First-principles data

A C atom (bonded to 4 Si at 1.85 to 2.14 Å; 3.0 Å from the defect's centre; 3.8 Å into the 4H-SiC from the interface) at a C vacancy (charge -2; 5.6 Å into the 4H-SiC from the interface) in a stack of heterostructure of SiO<sub>2</sub> on 4H-SiC with (1-100) substrate orientation was studied in HSE06 ΔSCF (remark: atoms' shifts narrowly missed their lab check; one small model of the interface), where its core-level C 1s binding-energy shift (relative to the same atom without the defect) equals -1.47 eV. Au on Si's site in 3C-SiC [F-43m] (3C polytype, charge 0, spin 3/2, about Td symmetry, nucleus: Au with 4 C at 2.12 to 2.13 Å, part of the defect and with the most spin) was studied in r²SCAN on HSE06 geometries, where its net spin on the atom (in its Voronoi cell) equals 0.570 electrons. Within PBEsol on HSE06 geometries, Sc on Mg's site next to Sc on Mg's site in MgO [Fm-3m] (charge 0, spin 1, about D2h symmetry, nucleus: O with 5 Mg at 2.06 to 2.13 Å and 1 Sc at 2.17 Å, 2.17 Å from the atom with the most spin, mean of 4 alike) is found to have an isotropic ¹⁷O hyperfine coupling a of -3.59 MHz, an axial ¹⁷O hyperfine coupling b (A∥ = a + 2b) of -1.45 MHz, a quadrupole coupling eQVzz/h of ¹⁷O of -0.64 MHz and a net spin on the atom (in its Voronoi cell) of 0.031 electrons. tin at the coincidence-lattice interface of molybdenum (110) with the tantalum-terminated (0001) face of WC-type TaN (Γ = 1/1.05 atoms/nm², 15:14 interface supercell, twisted by 0.4°, TaN lattice strained 1.4% and -0.7%) was studied in r²SCAN (remark: this method missed its lab check; an idealized interface, with no sites tried inside the TaN; the host has moments that may be an artifact), where its Rice-Wang change in the work of separation per solute atom (negative if embrittling) (solute on the Mo fracture surface) equals -1.99 eV and its change in the work of separation per area (solute on the Mo fracture surface) equals -0.30 J/m². a regular Al-O bond near the interface of Al<sub>2</sub>O<sub>3</sub> on As-terminated In<sub>0.5</sub>Ga<sub>0.5</sub>As(001) (1.0 Å into the amorphous Al2O3 from interface 1, the upper As-terminated (001) face of In0.5Ga0.5As against Al2O3, total charge 0, reaction: Al-O + HCl → Al-Cl + H-O) was studied in HSE06 (remark: one path at one site in one model; the bonds that change differ from those named; an end point may not be fully relaxed; more than one step, with one saddle converged; not checked against measurements), where its reverse barrier equals 2.00 eV. the reaction Mo(PF3)6* → Mo(PF3)5* + PF3* on Mo(110) precovered with 1.7 PF3 per nm² (1.75 nm² cell) was studied in r²SCAN+rVV10//rev-vdW-DF2 (remark: the same calculation in rev-vdW-DF2 missed its lab check on clean surfaces' barriers; a lower path, on which other bonds change too, may exist; only an estimate, as no saddle converged), where its activation barrier from the adsorbed reactant equals 1.14 eV and its energy of the transition state relative to the gas-phase reactant equals 0.32 eV. A C atom (bonded to H and C, and to O of the surface) of intact adsorbed C2H2 on hydroxylated monoclinic HfO2(-111), with 2.3 terminal OH and 2.3 bridging OH per nm² (coverage 0.76 per nm²) was studied in r²SCAN on r²SCAN+rVV10 geometries (remark: a bond of the surface opens), where its Bader charge of C (ground state) equals 0.05 e, its Bader charge of C (with the core hole, counting its charge) equals -0.68 e and its adsorbate's gain of Bader electrons with the core hole (which overstates the charge transfer) equals 0.71. gaseous AlMe(iBu) (name: isobutyl(methyl)aluminium) was studied in binary-encounter-Bethe (BEB) theory on G0W0 levels//ωB97X-D3(BJ) (remark: not checked against measurements), where its electron energy at the peak of the ionization cross section equals 66 eV.